Simulation summary

* Ta2AuCu [Pmmm]: WC N(E) within ~0.2 eV of EF 0.738 states/eV per atom, Fermi velocity averaged over the Fermi surface 4.769 10⁵ m/s
* tetragonal LLTO (LiLaTi2O6): DFT (PBEsol) volume per atom 11 Å³ per atom
* HgZnSe2 [R3m, No. 160], +0.8% biaxial strain in the (11-20) plane: Stillinger-Weber (force field) volume per atom 26 Å³ per atom
* GaAlN2 [P3m1, No. 156], +1% biaxial strain in the (10-10) plane: LAK theoretical direct gap Eg,dir 3.293 eV
* W3MoSi8 [C2/m]: PW91 N(E) within ~0.4 eV of EF 0.125 states/eV per atom
* magnesium diiodide (MgI2) [R-3m, No. 166]: PBE+D3(BJ) second-order elastic constant C33 22.10 GPa, second-order elastic constant C44 5.53 GPa, νH 0.252
* CaMgAsBr [Pmm2, No. 25]: r2SCAN meta-GGA conduction-band effective mass 0.23 mₑ
* BC2N [P2221, No. 17], -1.6% biaxial strain in the (010) plane: PBE0 theoretical band-gap energy 4.1 eV [observed: unstrained BC2N (phase not stated): band gap = 2.0 eV]